Computed values

We ran hybrid DFT (HSE06) on Ag on Ga's site in wurtzite GaN (P63mc) (net spin 1 μB at charge -1 and 0 μB at charge -2, in a metastable form at charge -1) and found that its ΔQ (-1/-2) is 1.18 amu^½ Å and its max. atomic displacement, -1/-2 is 0.11 Å.
We ran hybrid DFT (HSE06) on an oxygen-site vacancy (V_{O}) in indium gallium zinc oxide (#10) (ordered cation arrangement, at the O site with 3 In and 1 Zn nearest neighbours, mean distance 2.12 Å, net magnetization 0 μB in charge state +2 and 1 μB in charge state +1, metastable structure in charge state +2) (remark: one charge is never the lowest (negative U)) and found that its ΔQ (+2/+1) is 5.74 amu^½ Å and its max. atomic displacement, +2/+1 is 0.48 Å.
When interstitial Mo in monoclinic HfO2 (P21/c) (net spin 1 μB at charge +3 and 2 μB at charge +2, in a metastable form at charge +2) is calculated with DFT (r2SCAN), the ΔQ (+3/+2) is 4.81 amu^½ Å and the max. atomic displacement, +3/+2 is 0.32 Å.
We ran DD-r2SCAN on the hydrogen-tin pair (H_{i}–Sn_{Si}) in c-elemental silicon (total magnetic moment 0 μB for q = +1 and 1 μB for q = 0, metastable configuration at q = 0) (remark: one charge is never the lowest (negative U)) and found that its ΔQ (+1/0) is 2.02 amu^½ Å and its max. atomic displacement, +1/0 is 0.40 Å.
We ran hybrid DFT (HSE06) on a silver interstitial defect (Ag_{i}) in beta-trisilicon tetranitride (net spin moment: 1 μB for charge 0, 0 μB for charge -1) and found that its ΔQ (0/-1) is 1.96 amu^½ Å and its max. atomic displacement, 0/-1 is 0.24 Å.
We ran HISS on the vacancy-silicon pair (V_{As}–Si_{Ga}) in ZB gallium monoarsenide (total magnetic moment 0 μB for q = +2 and 1 μB for q = +1, metastable configuration at q = +2) (remark: one charge is never the lowest (negative U); the pair isn't bound at some charges) and found that its ΔQ (+2/+1) is 12.30 amu^½ Å and its max. atomic displacement, +2/+1 is 0.90 Å.
When a rhenium dopant on a zirconium site (Re_{Zr}) in m-zirconium(IV) oxide (total magnetic moment 2 μB for q = -1 and 1 μB for q = -2, metastable configuration at q = -2) is calculated with DD-r2SCAN (remark: one charge is never the lowest (negative U)), the ΔQ (-1/-2) is 4.86 amu^½ Å and the max. atomic displacement, -1/-2 is 0.33 Å.
We ran HISS on a selenium dopant on an oxygen site (Se_{O}) in alpha-aluminum(III) oxide (#167) (net spin moment: 0 μB for charge +6, 1 μB for charge +5) (remark: it has rearranged away from the named sites; an unsure charge correction) and found that its ΔQ (+6/+5) is 4.39 amu^½ Å and its max. atomic displacement, +6/+5 is 0.62 Å.
When the vacancy-oxygen pair (V_{Si}–O_{C}) in 4H-carborundum (#186) (C_h–Si_k site pair, total magnetization 2 μ_B (q = 0) and 1 μ_B (q = -1)) is calculated with HISS, the ΔQ (0/-1) is 0.77 amu^½ Å and the max. atomic displacement, 0/-1 is 0.07 Å.
When an osmium dopant on a silicon site (Os_{Si}) in quartz (silicon(IV) oxide) (#154) (net spin moment: 2 μB for charge +2, 1 μB for charge +1) is calculated with hybrid DFT (HSE06) (remark: the spin is unsure), the ΔQ (+2/+1) is 3.41 amu^½ Å and the max. atomic displacement, +2/+1 is 0.37 Å.
We ran HISS on a platinum dopant on a gallium site (Pt_{Ga}) in CuAu-I ordered InGaAs2 (net spin moment: 1 μB for charge 0, 0 μB for charge -1) and found that its ΔQ (0/-1) is 4.08 amu^½ Å and its max. atomic displacement, 0/-1 is 0.19 Å.
When an O vacancy near the interface of SiO2 on Si0.5Ge0.5(001) strained to Si (2.7 Å into the amorphous SiO2 from interface 1, at a site bonded to 2 Si) is calculated with hybrid DFT (HSE06) (remark: one site in one model; one charge is only metastable; this method missed its lab check; includes rebonding), the ΔQ (+1/0) is 12.2 amu^½ Å.